Q: What does GGA-PBEsol give for CoPt₂Ni₉ (P4/mmm, no. 123)?
A: The net spin moment is 0.7 Bohr magnetons per atom.

Q: What does GGA-PBEsol give for CrFeNi2 (P4mm)?
A: The net spin moment is 0.6 Bohr magnetons per atom.

Q: What does DFT-LDA give for AlMn (Pm3̄m, no. 221)?
A: The net spin moment is 0.9 Bohr magnetons per atom.

Q: What does GGA-PBEsol give for MnZn5Te6 (P3m1)?
A: The net spin moment is 0.4 Bohr magnetons per atom.

Q: What does DFT-LDA give for CdMnS2 (Cm) (+2.4% uniaxial strain along [100], other dimensions held)?
A: The net spin moment is 0.0 Bohr magnetons per atom.

Task: estimate the LDA (VWN) result for MnZn4 (Im-3m) (+2% uniaxial strain along [001]) (remark: not the ground state).
Answer: net spin moment 0.0 Bohr magnetons per atom

Q: What does PBE+U give for LiVF₆ (P2₁/c, no. 14)?
A: The net spin moment is 0.0 Bohr magnetons per atom.

Q: What does GGA-PBE give for calcite-type manganese carbonate (under +3% shear between [0001] and [112̄0]) (remark: not the ground state)?
A: The net spin moment is 1.0 Bohr magnetons per atom.